Calculated properties

compound	space group	method	result
PdAuZn	Cm, No. 8	r2SCAN	worst-axis resistivity scaling figure of merit ρ0 × λ 24.0 ×10⁻¹⁶ Ω m²
Pd4Ag3	I4/mmm, No. 139	r2SCAN	elastic stiffness C11 231 GPa; elastic stiffness C12 78.7 GPa; elastic stiffness C13 127 GPa; elastic stiffness C33 181 GPa; elastic stiffness C44 66.5 GPa; elastic stiffness C66 28.4 GPa
Ag2FeGaO4	P-3m1, No. 164	r2SCAN+U shifted to the HSE06 gap	calculated excess of the optical onset over the energy gap 0.62 eV; energy at which direct absorption first reaches 10 per micrometre 3.34 eV; optical absorption coefficient for vertical transitions at a wavelength of 589 nm 0.00 per μm; theoretical maximum power conversion efficiency of a 0.5 μm thick solar cell from direct absorption 5.3 %
Hf2PdAl3	P63/mmc, No. 194	r2SCAN	ε2 at 3 eV excluding the intraband (Drude) term 13; ε2 at 5 eV excluding the intraband (Drude) term 9.5
LaP6N12H4	Aem2, No. 39	r2SCAN shifted to the HSE06 gap	refractive index along the a axis at 589 nm 2.15; n (E ∥ b, λ = 589 nm) 1.90; c-axis refractive index at 589 nm 2.14
La2YP2	P4/mbm, No. 127	r2SCAN+rVV10	logarithmic derivative of the magnetic moment with respect to volume 3.81; hydrostatic bulk modulus 74.3 GPa
Ba2Ir3PtSn4	P-4m2, No. 115	r2SCAN	real permittivity ε′ at 633 nm -3.9; imaginary permittivity ε″ at 633 nm 15
CrMn2Rh	P4/mmm, No. 123	r2SCAN	cell volume per atom 14.1 Å3/atom
Rb2KWS4	I-4	r2SCAN+rVV10	E_hull 94 meV atom⁻¹; cohesive energy (E_coh) 3.99 eV per atom; ρ_calc 3.31 g/cm^3; ΔEf with SOC -1.070 eV per atom
HfIn2	Cmmm, No. 65	r2SCAN	reflectivity at 450 nm 58 %; reflectivity at 550 nm 58 %; reflectivity at 633 nm 57 %; reflectivity at 650 nm 56 %
CaLa2HfP4	P2/m	r2SCAN	ωp 1.44 eV; vF,rms 4.12 ×10⁵ m/s; bulk resistivity × electron mean free path 103 ×10⁻¹⁶ Ω m²; lowest plasma frequency ωp 1.31 eV; maximum plasma energy ħω_p 1.50 eV; ρλ along the most favorable axis 96.1 ×10⁻¹⁶ Ω m²
Ta2Ir2SnSi	Pm	HSE06	calculated bandgap 1.48 eV